[HSE06+BSE] KF [Fm-3m], +1.6% biaxial strain in the (111) plane: binding energy of the lowest Q = 0 exciton = 1.705 eV, lowest bright exciton energy = 6.262 eV, refractive index at λ = 589 nm from the Bethe–Salpeter equation = 1.477; vs lab value: unstrained KF (Fm-3m): exciton binding energy 0.9 eV; unstrained KF (cubic, Fm-3m): refractive index 1.363 (at 589 nm, 298 K)
[HSE06+BSE] GeSnO4 [Cc]: binding energy of the lowest Q = 0 exciton = 0.997 eV, refractive index at λ = 589 nm from the Bethe–Salpeter equation = 1.831